First-principles data

formula & space group & system & method & result \\
\hline
Ac4CoCl5 & Immm & (100) surface, 8.0 Å film & DFT-PBEsol & near-Fermi-level density of states (DOS, window half-width ≈ 0.2 eV) 0.505 states/eV per atom \\
La-Y-Pt compound LaYPt$_{2}$ & Amm2 & (110) surface, 10.2 Å film & MS-B86bl & near-Fermi-level density of states (DOS, window half-width ≈ 0.2 eV) 0.791 states/eV per atom \\
cobalt platinum nickel silicide CoPtNi$_{2}$Si$_{5}$ & P3m1 & (11$\bar{2}$0) surface, 3.7 Å film & DFT-r2SCAN & near-Fermi-level density of states (DOS, window half-width ≈ 0.2 eV) 0.313 states/eV per atom; electron spin polarization in an energy window around E$_{F}$ -4.35 %; largest local spin magnetic moment μ$_{spin}$ 1.589 Bohr magnetons \\
Ni$_{2}$Si (dinickel silicide) & - & slab cut parallel to the (100) plane, about 8 Å thick, with Co for the outermost Ni & HISS & near-Fermi-level density of states (DOS, window half-width ≈ 0.2 eV) 0.154 states/eV per atom; electron spin polarization in an energy window around E$_{F}$ 40.84 %; largest local spin magnetic moment μ$_{spin}$ 1.763 Bohr magnetons \\
La2BiTe & I41/amd & (110) surface, 9.2 Å film & DFT-r2SCAN & near-Fermi-level density of states (DOS, window half-width ≈ 0.2 eV) 0.596 states/eV per atom \\
CsCl-type OsAl (110) & - & 8.5 Å film & DFT-r2SCAN & near-Fermi-level density of states (DOS, window half-width ≈ 0.2 eV) 0.817 states/eV per atom \\
Fe-Co compound Fe$_{4}$Co$_{3}$ & R$\bar{3}$m & (0001) surface, 5.7 Å film & DFT-r2SCAN & near-Fermi-level density of states (DOS, window half-width ≈ 0.2 eV) 0.337 states/eV per atom; largest local spin magnetic moment μ$_{spin}$ 3.245 Bohr magnetons \\
yttrium gallium iodide YGaI & P$\bar{3}$m1 & two-dimensional (2D) nanosheet, 2 layers & rVV10 & near-Fermi-level density of states (DOS, window half-width ≈ 0.2 eV) 0.194 states/eV per atom \\
V-Co-Ga compound VCo$_{3}$Ga$_{2}$ & P4/mmm & (110) surface, 11.4 Å film & DFT-HSE06 & near-Fermi-level density of states (DOS, window half-width ≈ 0.2 eV) 0.376 states/eV per atom \\
Ta-Au compound TaAu$_{5}$ & P$\bar{6}$2m & (10$\bar{1}$0) surface, 12.8 Å film & DFT-HSE06 & near-Fermi-level density of states (DOS, window half-width ≈ 0.2 eV) 0.442 states/eV per atom \\
Y-Zn-Ga compound Y$_{4}$ZnGa$_{3}$ & Imm2 & (100) surface, 6.0 Å film & r2SCAN+rVV10 & near-Fermi-level density of states (DOS, window half-width ≈ 0.2 eV) 1.004 states/eV per atom \\
Sr-Ag-In compound SrAg$_{2}$In$_{5}$ & - & slab cut parallel to the (010) plane, about 12 Å thick (on the ordered crystal's own axes), with Pb for the outermost In & DFT-HSE06 & near-Fermi-level density of states (DOS, window half-width ≈ 0.2 eV) 0.373 states/eV per atom \\